Calculated properties

Calculations on ordered Ba0.5Ca0.5Cu4 (#191) with r²SCAN yield a magnetic moment of 0.00 μB/atom.
Calculations on CsMo2RhTe6 (#2) with r2SCAN+rVV10 yield a magnetic moment of 0.00 μB/atom.
Calculations on CaLu2O4 (#63) with HSE yield a magnetic moment of 0.00 μB/atom.
Calculations on PS4Sc (#2) with r2SCAN+rVV10 yield a magnetic moment of 0.00 μB/atom.